Computed values

SiH2 adsorbed on amorphous SiO2 with 4.1 OH per nm², coverage 0.69 per nm², intact | r2SCAN+rVV10 (remark: one small patch, and a learned potential made the glass; the surface is metastable, as it has a lower form; at best metastable, as a reacted form is lower in r2SCAN+rVV10) | deformation energy of the surface 0.25 eV | deformation energy of the adsorbate 0.02 eV | interaction energy of the deformed adsorbate and surface -1.58 eV | nonlocal dispersion term of the adsorption energy -0.16 eV | zero-point energy change on adsorption 0.14 eV | highest harmonic wavenumber of the adsorbate 2084 cm-1
NH3 adsorbed at the bare (110) facet of NiAl, molecularly adsorbed at 1.08 per nm² | r2SCAN+rVV10 | deformation energy of the surface 0.08 eV | deformation energy of the adsorbate 0.01 eV | interaction energy of the deformed adsorbate and surface -1.06 eV | nonlocal dispersion term of the adsorption energy -0.14 eV | zero-point energy change on adsorption 0.10 eV | highest harmonic wavenumber of the adsorbate 3527 cm-1
CO2 adsorbed on bare Ni(111), coverage 1.20 per nm², intact | r2SCAN+rVV10 | deformation energy of the surface 0.20 eV | deformation energy of the adsorbate 2.78 eV | interaction energy of the deformed adsorbate and surface -3.24 eV | nonlocal dispersion term of the adsorption energy -0.26 eV | zero-point energy change on adsorption -0.03 eV | highest harmonic wavenumber of the adsorbate 1483 cm-1
acetylacetone (enol) adsorbed on Si(110), with one H on each top Si atom, molecularly adsorbed at 0.80 per nm² | r2SCAN+rVV10 (remark: at best metastable, as a reacted form is lower in r2SCAN+rVV10) | deformation energy of the surface 0.01 eV | deformation energy of the adsorbate 0.00 eV | interaction energy of the deformed adsorbate and surface -0.40 eV | nonlocal dispersion term of the adsorption energy -0.27 eV